| compound | space group | case | method | remark | result |
|---|---|---|---|---|---|
| K3ClBr2 | P-3m1 | at 1 GPa | r2SCAN+D4 | - | lowest zone-center optical phonon frequency (negative if imaginary) 66.88 cm^-1; mean electronic dielectric constant ε$_∞$ 2.455; directionally averaged long-wavelength refractive index 1.567; birefringence n$_∥$ − n$_⊥$ relative to the optic axis -0.002 |
| TiWS2Te2 | P-6m2 | +2% uniaxial strain along [11-20], other dimensions held | rVV10 | without LO-TO splitting | highest-frequency Γ mode without LO–TO splitting 338 cm^-1 |
| YZrPb | P4/nmm | - | OFR2 | - | computed E$_{gap}$ 0.00 eV |
| CdI2-type HfS$_2$ | - | at 4 GPa | r2SCAN+D3(BJ) | - | atomic volume 20.5 Å^3/atom |
| BaTa$_2$F$_6$ | P$\bar{3}$1m | - | M06-SX | - | computed E$_{gap}$ 0.78 eV |
| Sn$_4$PN$_7$ | R3 | - | PET-OMAD-S (machine-learned potential) | - | bulk modulus 129 GPa |
| PdZn$_5$ | P$\bar{6}$2m | - | WC | - | electronic density of states near the Fermi level (within about 0.2 eV) 0.255 states/eV per atom |
| LiFeTi2O6 | R3 | - | r²SCAN | not the ground state; doubtful | electron band mass 3.44 m0 |
| gamma-TiCu | P4/nmm | +2.4% biaxial strain in the (100) plane, other dimensions held | WC | - | electronic density of states near the Fermi level (within about 0.2 eV) 0.654 states/eV per atom; avg. Fermi velocity v$_F$ 3.693 10⁵ m/s |
| NaLiSrSiO$_4$ | I$\bar{4}$ | - | MS2 | - | ΔH$_f$ -2.70 eV atom⁻¹ |
| Ti$_3$MoRh$_2$ | P4/mmm | - | PBEsol | - | single-crystal elastic constant C33 340.3 GPa; single-crystal elastic constant C44 52.44 GPa; intraband plasma frequency ω$_p$ (isotropic average) 3.755 eV; basal-plane Drude plasma energy ħω_p 4.023 eV; c-axis Drude plasma frequency 3.151 eV; ρ × λ (directional average) 12.80 10⁻¹⁶ Ω m² |
| K$_2$CoF$_2$Br$_2$ | C2/m | - | HSE06 | doubtful: two programs disagree under PBEsol | lattice constant b 4.027 Å |
| BiSbS$_2$F$_2$ | Pmn2$_1$ | - | LDA | - | atomic volume 17.6 Å^3/atom |
| InScCu$_2$O$_2$Te$_2$ | P4mm | at 10 GPa | PBEsol | - | electronic density of states near the Fermi level (within about 0.2 eV) 0.202 states/eV per atom |
| CaV$_2$O$_6$ | C2/m | - | HSE06 | - | computed E$_{gap}$ 4.59 eV |
| YCoP$_2$ | I$\bar{4}$m2 | - | PET-OMat-S (machine-learned potential) | - | Voigt–Reuss–Hill shear modulus 75.61 GPa; Hill Young's modulus E$_H$ 188.5 GPa; single-crystal elastic constant C11 213.1 GPa; single-crystal elastic constant C12 78.50 GPa; single-crystal elastic constant C13 82.99 GPa; single-crystal elastic constant C33 201.8 GPa |
| In$_3$Ga$_3$AlAs$_7$ | R3m | - | BEEF-vdW | doubtful: it includes the strain energy of another functional's geometry | ΔH$_f$ -0.27 eV atom⁻¹ |
| InB4N2As3 | R3m | - | HSE06 | - | computed E$_{gap}$ 0.00 eV |
| InGa$_2$P$_3$ | C2/m | - | PET-OMAD-S (machine-learned potential) | - | ΔH$_f$ -0.21 eV atom⁻¹ |
| RuIn$_3$ | P4$_2$/mnm | - | PET-MAD-S 1.6 (machine-learned potential) | - | atomic volume 22.3 Å^3/atom |
| Sr2RuAlO6 | Fm-3m | - | r2SCAN+SOC | not the ground state | computed E$_{gap}$ 0.50 eV |
| La4Ga2Pb3Ge3 | C2 | - | LDA | doubtful: it includes the strain energy of another functional's geometry | ΔH$_f$ -0.53 eV atom⁻¹ |
| Rh2PdAl | P4/mmm | on the lattice of Rh2CuAl | HSE06 | - | computed E$_{gap}$ 0.00 eV |
| Mg2GaSn | I4/mmm | on the lattice of Mg2AlSn | r2SCAN+D3(BJ) | - | electronic density of states near the Fermi level (within about 0.2 eV) 0.359 states/eV per atom; avg. Fermi velocity v$_F$ 13.52 10⁵ m/s |